DFT results

Calculations on tetragonal Rb$_2$K$_2$OBr$_2$ (space group I4/mmm, #139) with r2SCAN+rVV10 yield a magnetic moment of 0.0 μB/atom.
Calculations on Magnéli phase W$_{18}$O$_{49}$ with DFT (r2SCAN) yield a magnetic moment of 0.0 μB/atom.